Calculated properties

- Hf4GeC2Bi (P-6m2, No. 187), neutral nitrogen interstitial (N_{i}), 32-atom cell, μi = μi(pure element): SOGGA11 (remark: doubtful: it includes the strain energy of another functional's geometry) formation energy -0.4 eV
- Rh6In3B2Sn2 (P-62m, No. 189), neutral rhodium vacancy (V_{Rh}), 26-atom cell, μi = μi(pure element): hybrid DFT (HSE06) (remark: doubtful: it includes the strain energy of another functional's geometry) formation energy 2.3 eV
- ordered InSe0.5S0.5 (P6_3mc, No. 186), neutral sulfur self-interstitial (S_{i}), 48-atom cell, μi = μi(pure element): rVV10 formation energy 1.4 eV
- SrMgRh2Ge2 (P4mm, No. 99), neutral rhodium vacancy (V_{Rh}), 24-atom cell, μi = μi(pure element): hybrid DFT (HSE06) (remark: doubtful: it includes the strain energy of another functional's geometry) formation energy 2.4 eV